Calculated properties

According to PET-OMat-S (machine-learned potential), ordered Tl₃Si₀.₅Ge₀.₅F₇ (#65) (+2.4% (100) biaxial strain, out-of-plane dimension fixed) has an energy relative to the unstrained structure of 4.017 meV/atom and a mean in-plane stress (negative in compression) of 1.369 GPa.

According to PET-MAD-S 1.6 (machine-learned potential), ordered W₀.₅Mo₀.₅N (#26) ((010) in-plane biaxial strain of -1.6%) has an energy relative to the unstrained structure of 8.961 meV/atom and a mean in-plane stress (negative in compression) of -8.938 GPa.

At the rigid-ion Morse (force field) level, ordered inverse spinel TiMg₂O₄ ((001) in-plane biaxial strain of -1.5%) shows an energy relative to the unstrained structure of 3.010 meV/atom and a mean in-plane stress (negative in compression) of -2.992 GPa.

At the PET-OMat-S (machine-learned potential) level, Y2C3 (I-43d) (-1% uniaxial strain along [111]) shows an energy relative to the unstrained structure of -0.633 meV/atom and a σ (uniaxial, tension positive) of -1.016 GPa.

At the PBEsol level, NbTaO₅ (#31) (+1.5% strain applied along the [001] axis) shows an energy relative to the unstrained structure of 2.059 meV/atom and a σ (uniaxial, tension positive) of 3.284 GPa.

According to PET-OMat-S (machine-learned potential), Ru3Ir (Pmm2) (+1.5% biaxial strain in the (001) plane) has an energy relative to the unstrained structure of 12.32 meV/atom and a mean in-plane stress (negative in compression) of 9.129 GPa.

According to GFN1-xTB (tight binding), a two-dimensional crystal of ordered PtS₀.₅Se₁.₅ (in-plane ε_xx = ε_yy = +2%) has an energy relative to the unstrained structure of 6.858 meV/atom and an avg. in-plane σ_2D (tension > 0) of 1.365 N/m.

At the r2SCAN+D3(BJ) level, AlPS4 (I222) (+2.4% biaxial strain in the (001) plane) shows an energy relative to the unstrained structure of 5.210 meV/atom and a mean in-plane stress (negative in compression) of 1.470 GPa.

At the MEAM (force field) level, Cu₃Co₅ (#42) ((010) in-plane biaxial strain of -0.5%) shows an energy relative to the unstrained structure of 0.564 meV/atom and a mean in-plane stress (negative in compression) of -1.586 GPa.

According to PET-OMat-S+D3(BJ) (machine-learned potential), ordered GeS₀.₂₅Se₁.₇₅ (#5) ((010) in-plane biaxial strain of +1.5%) (remark: doubtful: it relaxed to a cell whose proportions differ from the given one's by over 8%) has an energy relative to the unstrained structure of 1.946 meV/atom and a mean in-plane stress (negative in compression) of 0.782 GPa.

At the GFN1-xTB (tight binding) level, ordered Ge₀.₃₇₅Si₀.₆₂₅ (#35) (+0.8% strain applied along the [010] axis) shows an energy relative to the unstrained structure of 0.485 meV/atom and a σ (uniaxial, tension positive) of 0.856 GPa.

At the PET-OMAD-S (machine-learned potential) level, Rh₂W₂C (#166) ((0001) in-plane biaxial strain of -0.75%) shows an energy relative to the unstrained structure of 2.454 meV/atom and a mean in-plane stress (negative in compression) of -4.163 GPa.

At the PBEsol level, ZnHgSSe (R3m) (+2% uniaxial strain along [11-20], other dimensions held) shows an energy relative to the unstrained structure of 2.545 meV/atom and a σ (uniaxial, tension positive) of 1.822 GPa.

According to MACE-MPA-0 (machine-learned potential), K2NiF4-type Ca₂SiO₄ (+2% (110) biaxial strain, out-of-plane dimension fixed) has an energy relative to the unstrained structure of 10.29 meV/atom and a mean in-plane stress (negative in compression) of 7.093 GPa.

According to rigid-ion Morse (force field), Ruddlesden-Popper Sr2SnO4 (I4/mmm) (+1% biaxial strain in the (001) plane, other dimensions held) has an energy relative to the unstrained structure of 2.448 meV/atom and a mean in-plane stress (negative in compression) of 2.534 GPa.

At the PET-OMAD-S (machine-learned potential) level, a sheet of WMoS4 (+2% biaxial strain in its plane) shows an energy relative to the unstrained structure of 12.10 meV/atom and an avg. in-plane σ_2D (tension > 0) of 3.256 N/m.

At the LDA level, Cd₃Se₂Te (#156) ((0001) in-plane biaxial strain of +2%) shows an energy relative to the unstrained structure of 5.967 meV/atom and a mean in-plane stress (negative in compression) of 1.609 GPa.

At the r2SCAN level, ordered Ta₀.₅Nb₀.₅As₀.₂₅P₀.₇₅ (#5) (-1% strain applied along the [100] axis) shows an energy relative to the unstrained structure of 2.026 meV/atom and a σ (uniaxial, tension positive) of -3.924 GPa.

At the GFN1-xTB (tight binding) level, anatase TiO2 (I41/amd) (+2.4% uniaxial strain along [001], other dimensions held) shows an energy relative to the unstrained structure of 2.190 meV/atom and a σ (uniaxial, tension positive) of 2.804 GPa.

At the PET-OMAD-S (machine-learned potential) level, GeO₂ (#15) ((001) in-plane biaxial strain of -0.5%) shows an energy relative to the unstrained structure of 0.161 meV/atom and a mean in-plane stress (negative in compression) of -0.322 GPa.

According to PBE+D3(BJ), ordered W₀.₅Mo₀.₅Se₂ (#51) (+1% (001) biaxial strain, out-of-plane dimension fixed) has an energy relative to the unstrained structure of 1.686 meV/atom and a mean in-plane stress (negative in compression) of 1.322 GPa.

According to PBEsol, 4H-Ge ((0001) in-plane biaxial strain of -1.5%) has an energy relative to the unstrained structure of 5.282 meV/atom and a mean in-plane stress (negative in compression) of -2.515 GPa.

At the PET-MAD-S 1.6 (machine-learned potential) level, HfWO4 (P21) (+3% biaxial strain in the (001) plane) shows an energy relative to the unstrained structure of 23.43 meV/atom and a mean in-plane stress (negative in compression) of 11.24 GPa.

According to rigid-ion Morse (force field), ordered Ge₀.₂₅Si₀.₇₅O₂ (#143) (+2.4% (0001) biaxial strain, out-of-plane dimension fixed) (remark: doubtful) has an energy relative to the unstrained structure of 9.643 meV/atom and a mean in-plane stress (negative in compression) of 4.070 GPa.

At the MACE-MPA-0 (machine-learned potential) level, MnFe2Co (R-3m) (+2% uniaxial strain along [11-20], other dimensions held) shows an energy relative to the unstrained structure of 3.416 meV/atom and a σ (uniaxial, tension positive) of 4.697 GPa.

According to r2SCAN, ordered TlTa₀.₅Nb₀.₅O₃ (#123) (+2% strain applied along the [110] axis) (remark: doubtful: it includes the strain energy of another functional's geometry) has an energy relative to the unstrained structure of 1.112 meV/atom.

According to GFN1-xTB (tight binding), Ni₃CoSi₈ (#47) (+1.5% (001) biaxial strain, out-of-plane dimension fixed) has an energy relative to the unstrained structure of 4.555 meV/atom and a mean in-plane stress (negative in compression) of 3.146 GPa.

At the PET-MAD-S 1.6 (machine-learned potential) level, linnaeite (Co₃S₄) ((001) in-plane biaxial strain of -1%) shows an energy relative to the unstrained structure of 2.283 meV/atom and a mean in-plane stress (negative in compression) of -2.650 GPa.

According to rigid-ion Morse (force field), SrAl6ZrO12 (C2) (-3% biaxial strain in the (100) plane, other dimensions held) has an energy relative to the unstrained structure of 14.41 meV/atom and a mean in-plane stress (negative in compression) of -7.255 GPa.

According to MS2, a two-dimensional crystal of WS₂ (in-plane ε_xx = ε_yy = +3%) has an energy relative to the unstrained structure of 28.86 meV/atom and an avg. in-plane σ_2D (tension > 0) of 5.127 N/m.

At the revPBE level, ordered Mg₀.₅Cd₀.₅Si₀.₅Ge₀.₅O₃ (#146) ((0001) in-plane biaxial strain of +1.5%) (remark: doubtful: it includes the strain energy of another functional's geometry) shows an energy relative to the unstrained structure of 1.113 meV/atom.

According to PET-MAD-S 1.6 (machine-learned potential), ordered Sn₀.₂₅Si₁.₂₅Ge₀.₅C (#156) (+3% (101̄0) biaxial strain, out-of-plane dimension fixed) has an energy relative to the unstrained structure of 25.36 meV/atom and a mean in-plane stress (negative in compression) of 8.745 GPa.